crystal	case	method	top of the slab's occupied states relative to vacuum at the end of the step, with any evolved gas removed [eV]	E$_{LUMO}$ − E$_{vac}$ of the slab (after the step, any gaseous product desorbed) [eV]	change in outward dipole moment per cell after the reaction step and removal of any gaseous product, relative to the surface before the step [e Å]
α-cristobalite SiO2(101) with 4.9 single silanols per nm²	etch step (*CH2)Si(CH3)3 + HF(g) → *CH3 + SiF(CH3)3(g) (HF breaking the last Si-C back bond), 1.63 nm² cell	r2SCAN+rVV10	-7.98	-1.40	0.00